Simulation summary

[r2SCAN+U] beta-BaV2(P2O7)2, at 300 K: third-order anharmonic force in classically sampled thermal configurations as a percent of the harmonic force = 13, percent 4-phonon contribution to τ⁻¹ of heat-carrying phonons = 8, percentage contribution of tunneling to thermal conductivity = 9
[r2SCAN] tetragonal Mg2CdZnO4 in I-42m: C11 = 154 GPa, C12 = 114 GPa, C13 = 114 GPa, C33 = 141 GPa, C44 = 62.9 GPa, C66 = 61.3 GPa
[r2SCAN] rhombohedral BiMg2InO6 in R3, at 300 K: frequency ω at which the normalized cumulative κ_L of 100 nm grains reaches 50% = 81 cm⁻¹, frequency ω at which the normalized cumulative κ_L of 100 nm grains reaches 90% = 148 cm⁻¹
[r2SCAN] scheelite-type LiLuF4: one-dimensional rms displacement of Li atoms at 298 K = 0.112 Å, one-dimensional rms displacement of Lu atoms at 298 K = 0.074 Å, one-dimensional rms displacement of F atoms at 298 K = 0.102 Å